Simulation summary

[ωB97M-V/SMD//B3LYP-D4] the second intermediate in the aqueous cleavage of the Si-O bond of Si(OH)F2-OSiH3 (a cluster model of SiO2) by F⁻, 4 further explicit waters, etchant at 1 mol/L, associative path; at this point: adduct: bond order (Wiberg) of the Si–O linkage to the departing fragment = 0.55, intrinsic atomic orbital partial charge on the central silicon atom = 1.94 e, IAO charge q(O) of the leaving atom = -1.01 e
[HSE06-D3(BJ)//r2SCAN+rVV10] OH-capped 4H-SiC(0001), one OH per top-layer Si atom, reaction O-H* + SiH3(NiPr2) → O-SiH3* + HNiPr2 (first ligand exchange), 0.98 nm² supercell (remark: r2SCAN+rVV10 missed its lab check on barriers; a higher saddle may lie on the way; a lower path may exist; includes a rearrangement after desorption; on the hexagonally stacked one of this polytype's two terraces): max(Ej − Ei) over all states i and later states j of the reaction path, including the desorbed state = 0.68 eV
[PW6B95-D3(BJ)//ωB97X-D3(BJ)] reactant complex of the gas-phase protolysis NbH3Cp2 + HCl → NbH2Cp2Cl + H2, singlet state (remark: not checked against measurements): enthalpy at 298 K with respect to the infinitely separated reactants = -29.1 kJ mol⁻¹
[r2SCAN meta-GGA] Ta2N in P-3m1, free-standing 0.65 nm diameter [0001] nanowire, 12 atoms per repeat, as Ta8N4, 300 K, current along the wire (remark: not checked against measurements; magnetic here, unlike the bulk, perhaps spuriously; another spin state competes; very sensitive to the Fermi level): ballistic Landauer conductance at μ − EF = -0.2 eV = 1.52 G₀, ballistic Landauer conductance at μ − EF = -0.1 eV = 1.21 G₀, ballistic Landauer conductance at μ − EF = +0.1 eV = 1.27 G₀, ballistic Landauer conductance at μ − EF = +0.2 eV = 2.17 G₀
[RPBE on rescaled r2SCAN geometries] AlNi3 in Pm-3m, interstitial P (P_i) diffusion, via a kick-out step in which P replaces a lattice Ni atom (remark: not checked against measurements; run without spin, though r2SCAN would give the crystal moments): migration energy for three-dimensional diffusion excluding zero-point energy = 1.62 eV, Em for 3D diffusion (incl. r2SCAN ZPE) = 1.57 eV
[rev-vdW-DF2] hydroxyl-covered (0001) face of alpha-Al2O3 with 15.3 bridged OH groups/nm², band of the Si-O stretch of O bonded to two Al and Si (one mode per cell) at the reacting site after the step O-H* + O-SiMe2(NMe2)* → (O)2SiMe2* + HNMe2 (earlier: SiMe2(NMe2)2 binds at O-H and loses NMe2 as HNMe2), 1.4 nm² surface cell (remark: the product may have lower forms): average length of the stretching bonds = 1.663 Å
[r2SCAN-D4//ωB97X-D3(BJ)] gas-phase ion-pair formation e⁻ + Zr(OMe)3(OSiMe3) → Zr(OMe)3⁺ + OSiMe3⁻ + e⁻ (remark: not checked against measurements): thermochemical threshold at 0 K = 8.55 eV
[r2SCAN meta-GGA] amorphous In-Ga-O with In:Ga = 1:5, Ga atom (neighbours O at 1.85, 1.85, 1.87 and 1.87 Å; nearest metal Ga at 3.07 Å; 2.13 Å from the defect) at an O vacancy (charge +2; the missing O was bonded to 3 Ga; nearest metals Ga at 1.6 Å, Ga at 2.0 Å, Ga at 2.1 Å, In at 2.9 Å and Ga at 3.6 Å) (remark: such values missed their lab check; a learned potential made the glass): C_Q(⁷¹Ga) = 24.9 MHz, asymmetry parameter η of the electric field gradient tensor = 0.04
[HSE06 on r2SCAN geometries] amorphous Ga-Zn-O with Ga:Zn = 1:5, O atom (bonded to 4 Zn; 3.57 Å from the defect) at an O vacancy holding one H (charge +1; as H on metal; the missing O was bonded to 1 Ga and 3 Zn; nearest metals Ga at 1.8 Å, Zn at 2.0 Å, Zn at 2.5 Å, Zn at 2.7 Å and Ga at 3.2 Å) (remark: such values missed their lab check; a learned potential made the glass): ¹⁷O C_Q = 2.33 MHz
[r2SCAN meta-GGA] amorphous In-Ga-Zn oxide (In:Ga:Zn = 1:3:6), O atom (bonded to 2 Ga and 2 Zn; 3.23 Å from the defect) at an O vacancy holding one H (charge +1; as H on metal; the missing O was bonded to 4 Zn; nearest metals Zn at 1.8 Å, Zn at 2.1 Å, Zn at 2.7 Å, Zn at 2.8 Å and Ga at 3.5 Å) (remark: not checked against measurements; a learned potential made the glass; without the cell's charged background, about 0.2 eV higher per unit of positive charge; with the core hole its sign may differ): O 1s XPS binding energy shift (initial-state approximation) referenced to the mean of all O sites in the defect-free film = 0.62 eV, initial-state O 1s core-level binding energy shift relative to the same atom in the defect-free structure = 0.27 eV
[LAK on r2SCAN geometries] amorphous In-Zn oxide (In:Zn = 1:3), Zn atom (bonded to 4 O; 3.54 Å from the defect) at interstitial H (charge +1; as a hydroxyl; nearest metals Zn at 2.4 Å, In at 2.5 Å, Zn at 2.5 Å, In at 2.6 Å and Zn at 3.0 Å) (remark: such values missed their lab check; a learned potential made the glass): C_Q(⁶⁷Zn) = 37.0 MHz
[G0W0@ωB97X-D3(BJ)//ωB97X-D3(BJ)] gaseous Hf(NMe2)3(NSi2H6), name: tris(dimethylamido)(disilylamido)hafnium (remark: not checked against measurements): electron binding energy of occupied level 1, numbered downward from the highest with degenerate levels taken together = 8.3 eV, electron binding energy of occupied level 2, numbered downward from the highest with degenerate levels taken together = 8.5 eV, electron binding energy of occupied level 3, numbered downward from the highest with degenerate levels taken together = 9.6 eV, electron binding energy of occupied level 4, numbered downward from the highest with degenerate levels taken together = 10.8 eV, electron binding energy of occupied level 5, numbered downward from the highest with degenerate levels taken together = 11.3 eV, electron binding energy of occupied level 6, numbered downward from the highest with degenerate levels taken together = 11.3 eV
[HSE06 on r2SCAN+rVV10 geometries] layered hexagonal (held flat) ZnO with Li on 25% of the cation sites and Al on 25% of the cation sites, stress-free, one quasi-random Zn24Li12Al12O48 cell (remark: this method missed its lab check): theoretical bandgap energy (counting any defect levels) = 2.59 eV
[HSE06 hybrid DFT] interstitial O near the interface of amorphous HfO2 on amorphous InGaZnO4, 4.5 Å into the amorphous InGaZnO4 from interface 2, bonded to 2 O at charge +2, bonded to 1 In + 2 Zn at charge -2 (remark: one site in one model; a metastable level; the glass itself may hold the carrier; its depth differs with its charge; this method missed its lab check): ε(0/-1) − E_VBM, a-InGaZnO4 = 1.83 eV, trap depth below the conduction band of amorphous InGaZnO4, 0/-1 transition = 0.79 eV, ε(0/-1) − E_VBM, a-HfO2 = 1.28 eV, trap depth below the conduction band of amorphous HfO2, 0/-1 transition = 4.27 eV
[LAK on r2SCAN geometries] amorphous In-Ga-Zn oxide (In:Ga:Zn = 3:1:2), Ga atom (bonded to 4 O; 3.15 Å from the defect) at an O vacancy (charge +2; the missing O was bonded to 2 In and 1 Zn; nearest metals Zn at 2.2 Å, In at 2.6 Å, In at 2.6 Å, Zn at 2.9 Å and In at 3.1 Å) (remark: such values missed their lab check; a learned potential made the glass): C_Q(⁷¹Ga) = -10.1 MHz
[HSE06 hybrid DFT] C on Ga's site with added H near the interface of Al2O3 on cation-terminated In0.5Ga0.5As(001), 2.9 Å inside In0.5Ga0.5As from interface 1, the cation-terminated top In0.5Ga0.5As (001) surface capped by Al2O3 (remark: one site in one model; one charge is only metastable; includes a wider rearrangement of the stack; the defect moves or rebonds away from this site; this method missed its lab check): trap energy ET − EV for the +1/0 transition, with respect to the In0.5Ga0.5As valence band = -0.44 eV, trap energy ET − EV for the 0/-1 transition, with respect to the In0.5Ga0.5As valence band = 1.95 eV, trap energy ET − EV for the 0/-2 transition, with respect to the In0.5Ga0.5As valence band = 1.32 eV
[r2SCAN + harmonic transition-state theory] near-interface Si dangling bond with three O neighbours in SiO2/Si(001) (model 2), 2.6 Å into the amorphous SiO2 from interface 1, total charge 0, reaction: Si-H + H2S → Si-SH + H2 (remark: one path at one site in one model; only H's modes are counted; no tunnelling; not checked against measurements): forward-rate isotope ratio, H over D, at T = 125 °C = 2.7, forward-rate isotope ratio, H over D, at T = 400 °C = 2.0, reverse H/D kinetic isotope effect at 125 °C = 1.8, reverse H/D kinetic isotope effect at 400 °C = 1.9
[r2SCAN on HSE06 geometries] m-HfO2, La_Hf–Cu_i complex, charge +1, spin 1/2, about C1 symmetry, nucleus: O with 1 Cu at 1.92 Å and 3 Hf at 2.13 to 2.21 Å, 1.92 Å from the atom with the most spin (remark: in a test radical the isotropic part was over 25% off the all-electron value): isotropic part of the ¹⁷O hyperfine tensor = -44.2 MHz, ¹⁷O dipolar hyperfine coupling T (A∥ = a_iso + 2T) = -19.0 MHz
[RPBE//r2SCAN+rVV10] fluorinated m-ZrO2(-111), F areal density 18.0 × 10¹⁴ cm⁻², reaction Zr* + 4 F* + 3 H2O(g) → Zr vacancy + ZrF(OH)3(g) + 3 HF(g) at a top Zr atom (originally bonded to 6 F; already out on the surface, 6.4 Å from its lattice site), reconstructed surface, 1.33 nm² cell (remark: r2SCAN+rVV10 missed its lab check on which materials etch; the surface has many rebuilt forms, and lower ones may exist; the surface is metastable, as it has a lower form): overall reaction energy, normalized per atom removed = 2.70 eV
[rev-vdW-DF2] AlH(iPr-amd) adsorbed on Al/Cu-terminated θ-CuAl2(101), iPr-amd: N,N'-diisopropylacetamidinate (remark: this method missed its lab check): formation energy relative to Al(s), CH4(g), NH3(g) and H2(g) = 4.77 eV
[ωB97X-D3(BJ)] gaseous Pt(C2Me2)(CO)2⁺, doublet, cation of: (2-butyne)dicarbonylplatinum: shortest Pt–C bond length (central atom to ligand) = 1.966 Å, longest Pt–C distance from the central atom to a ligand = 2.038 Å, C–Pt–C valence angle = 102 degrees, C-Pt-C2Me2 angle = 129 degrees
[transition-state theory with Eckart tunneling on r2SCAN-D4//ωB97X-D3(BJ)] protonolysis channel of the gas-phase WBr5 + CH3CH(CH3)OH reaction leading to W(CH3CH(CH3)O)Br4 + HBr (remark: the same calculation in ωB97M-V missed its lab check on rates; overstated, as the saddle lies below the reactants; strong spin-orbit coupling is left out): log10(k∞/cm³ molecule⁻¹ s⁻¹) at 100 °C = -13.1, log10(k∞/cm³ molecule⁻¹ s⁻¹) at 200 °C = -13.8, log10(k∞/cm³ molecule⁻¹ s⁻¹) at 300 °C = -14.1, log10(k∞/cm³ molecule⁻¹ s⁻¹) at 400 °C = -14.4
[HSE06 hybrid DFT] C_i near the Al2O3/4H-SiC(0001) interface, 1.0 Å into the amorphous Al2O3 from interface 1, the Si face, (0001), of 4H-SiC against Al2O3, bonded to 1 O + 1 Si at charge +2, bonded to 1 Al + 1 H + 1 O + 1 Si at charge -2 (remark: one site in one model): total spin moment in charge state +2 = 0.00 μ_B, shortest bond length of the C atom, to O, charge state +2 = 1.113 Å, atomic charge of C in the intrinsic atomic orbital basis, charge state +2 = 0.34 e
[harmonic transition-state theory on r2SCAN+rVV10//rev-vdW-DF2] the reaction HfH(NH)F* → HfHF* + NH* on Hf/N-terminated HfN(100) (remark: the same calculation in rev-vdW-DF2 missed its lab check on barriers): base-10 logarithm of the forward reaction rate constant in s⁻¹ at 200 °C = -12.4, base-10 logarithm of the forward reaction rate constant in s⁻¹ at 300 °C = -8.0, base-10 logarithm of the forward reaction rate constant in s⁻¹ at 400 °C = -4.9, log10 kb (s⁻¹ per site, unit coverages) at 300 °C = 7.4